Crystal; Symmetry; Theory; Calculated band gap [eV]
PbTi2O5; C2; HSE06; 3.61
orthorhombic barium cadmium selenide (Ba₂CdSe₃); #62; HSE06; 2.59
Ca2Al2O5; Ima2; DD-r2SCANH; 6.95
monoclinic Zr₂Se₃S₃; #6; DD-r2SCANH with spin-orbit coupling; 1.36
orthorhombic manganese vanadium oxide (MnVO₄); #74; HSE06; 2.55
orthorhombic barium cadmium oxide (BaCdO₂); #62; r2SCAN+rVV10; 1.45
tetragonal Hf₂Pt intermetallic; #139; r2SCAN; 0.00
orthorhombic yttrium titanium oxide (Y₂TiO₅); #36; HSE06; 5.09